First-principles data

Compound & System & Functional & Remark & Result \\
\hline
the reaction CH3CC* → CH2CC* + H* on Si-terminated PtSi(011) (axes b < a < c) & - & rev-vdW-DF2 & this method missed its lab check & E_TS − E_IS, with the adsorbed reactant as initial state 1.23 eV \\
B_Ti in TiSi2(111) (C54 phase, Si-terminated, site depth 1.8 Å) & off-site relaxation of B, indices for a cell with a < b < c & BEEF-vdW on rescaled rev-vdW-DF2 geometries & the same calculation in rev-vdW-DF2 missed its lab check on pure metals; the clean surface is partly reconstructed; a host atom moved far off its site; metastable, as the impurity lies lower away from the site & substitutional impurity formation energy (μ_B set by gaseous BH3 minus 3/2 H2, μ_Ti by bulk solid Ti) 3.16 eV \\
V atom occupying the Zr lattice site in an unsupported 1T-ZrSe2 monolayer & - & rev-vdW-DF2 & depends on the cell's size; a lower bound, as the guest's own compounds aren't counted; not checked against measurements & defect formation energy in the neutral charge state, Zr-rich limit, bulk bcc V as the V reservoir 2.65 eV; defect formation energy in the neutral charge state, Se-rich limit, bulk bcc V as the V reservoir -1.25 eV \\
WO2Cl2 adsorbed on α-cristobalite SiO2(101) with 4.9 single silanols per nm² & coverage 0.61 per nm², intact & RPBE-D3//r²SCAN+rVV10 & the same calculation in r2SCAN+rVV10 missed its lab check & adsorption energy E_ads (negative = exothermic) -0.68 eV \\
amorphous-phase InGaZnO4 & In atom (neighbours O at 2.10, 2.11, 2.12, 2.19 and 2.43 Å; nearest metal Ga at 3.33 Å; 2.53 Å from the defect) at an O vacancy (charge +1; the missing O was bonded to 3 In and 1 Ga; nearest metals In at 2.1 Å, In at 2.3 Å, Ga at 2.3 Å, In at 2.5 Å and Ga at 3.4 Å) & HSE06 on r²SCAN geometries & not checked against measurements; a learned potential made the glass; it may ionize in a larger cell; this method's Ga and In couplings were 30 to 70% too small in two measured radicals; the isotropic part lacks core polarization; this form is never the stable one in HSE06 & isotropic part of the ¹¹⁵In hyperfine tensor 774 MHz; smallest-magnitude principal value of the ¹¹⁵In hyperfine tensor 772 MHz; ¹¹⁵In A-tensor principal value (middle by absolute value) 773 MHz; largest-magnitude eigenvalue of the In-115 hyperfine matrix 779 MHz \\
2H-AlN & Ge on the Al site complexed with the H interstitial, most favourable atomic arrangement for each defect charge & HSE06 & the pair may not be bound; not checked against measurements & min eig(P_ij), elastic dipole tensor, q = -2, E_F − E_VBM = 0 (positive for expansion) 11.5 eV; intermediate principal value of the elastic dipole tensor (positive = expansive) for charge state -2, Fermi level at the VBM 20.0 eV; maximum eigenvalue of the elastic dipole tensor P_ij for q = -2 and E_F = E_VBM (positive = expansive) 23.8 eV \\
a Si dangling bond (backed by two N and one O) near the interface of Si4O5N2 on Si(001) & 1.9 Å into the amorphous Si4O5N2 from interface 1, total charge 0, reaction: Si-H + HCl → Si-Cl + H2 & RPBE & one path at one site in one model; not checked against measurements & initial state (IS) energy with the noninteracting neutral passivated defect and HCl gas molecule as the reference 0.38 eV; E_TS − [E(neutral passivated site) + E(HCl, gas)] 2.19 eV; ΔE of the final state (reference: passivated site alone at q = 0 and free HCl) 0.10 eV; ΔE_rxn (separated reactants → separated products) -0.08 eV \\
gaseous N,N'-diisopropylformamidine (HiPr-fmd) & C atom (bonded to H, N and 2 C; C-N 1.46 Å, C-C 1.52 to 1.53 Å), free gas-phase molecule & r²SCAN on r²SCAN+rVV10 geometries & - & Q_Bader of C (ground state) 0.41 e; Bader charge on core-ionised C, counting the hole's positive charge -0.70 e \\
m-HfO2 & C interstitial, total magnetization (μB): 0 for q = +2, 1 for q = +1 & HSE06 + one-dimensional multiphonon theory & other routes probably dominate; depends on where the coupling is taken; such values missed their lab check badly, and real capture can be far faster & direct multiphonon electron capture cross-section at 300 K, charge state +2 6.1e-16 cm²; direct multiphonon electron capture cross-section at 150 K, charge state +2 6.4e-16 cm²; direct multiphonon electron capture cross-section at 450 K, charge state +2 8.2e-16 cm²; electron capture coefficient C_n at 300 K by direct multiphonon capture, initial charge state +2 5.7e-09 cm³/s; local Arrhenius activation energy of the electron-capture cross-section σ_n at about 300 K, trap charge +2 before capture 0.01 eV \\
α-Ge & substitutional Sn impurity complexed with the F interstitial, at the measured lattice, charge -1, atom: F with 1 Sn at 2.33 Å and 9 Ge at 2.47 to 2.94 Å, part of the defect & HSE06 ΔSCF on r²SCAN geometries & such values missed their lab check, which had only other elements; one k-point can split like atoms by about 0.3 eV & F 1s core-level shift with respect to the fluorine interstitial in the -1 charge state 0.18 eV \\
gaseous Si(NMe2)2 & name: bis(dimethylamido)silicon & B2GP-PLYP-D3(BJ)//ωB97X-D3(BJ) & not checked against measurements & VIE 7.69 eV; adiabatic IE 7.38 eV \\
bare Cu(111) & reaction [C4H10N]* + Hf(NMe2)4 → NMe2* + [C4H10N]Hf(NMe2)3 (Hf(NMe2)4 = tetrakis(dimethylamido)hafnium) at a full inhibitor layer of butylamine (bound by BuNH2 → C4H10N* + ½ H2; 6.1 per nm²), less one molecule per cell,, 1.48 nm² cell & r²SCAN+rVV10 & not checked against measurements & energy of the adsorbed products relative to the separated reactants 0.71 eV; ΔE, separated reactants → separated products 0.40 eV \\
the reaction BH2OC(CH3)(CHC(CH3)(O))* → BHOC(CH3)(CHC(CH3)(O))* + H* on Mo(110) & - & RPBE//rev-vdW-DF2 & not checked against measurements & ΔE_rxn (species adsorbed separately) -0.28 eV \\
gaseous GaFI & name: fluoroiodogallium & ωB97M-V//ωB97X-D3(BJ) & - & weight of I-centered 5p orbitals in the relaxed anion's excess-electron orbital 45 %; weight of Ga-centered 4s orbitals in the relaxed anion's excess-electron orbital 32 %; weight of Ga-centered 4p orbitals in the relaxed anion's excess-electron orbital 13 %; weight of F-centered 2p orbitals in the relaxed anion's excess-electron orbital 6 %; RMS radius of the excess-electron orbital in the relaxed anion 2.3 Å \\
HfO2 with the monoclinic P21/c structure and dual cation substitution by Si (3.12%) and Ti (3.12%) & no applied stress, one SQS realization with cell contents Hf30SiTiO64 & PBEsol & not checked against measurements & shortest axis of the pseudocubic unit cell 5.077 Å; middle pseudocubic lattice parameter 5.138 Å; length of the longest pseudocubic cell edge 5.280 Å \\
the gas-phase dissociative ionization e⁻ + Ti(NH2)(NMe2) → Ti(NMe2) + NH2⁺ + 2 e⁻ & - & ωB97M-V//ωB97X-D3(BJ) & not checked against measurements; a structure keeps a stray imaginary mode; a ground state's spin is unsure & thermochemical threshold at 0 K 15.16 eV \\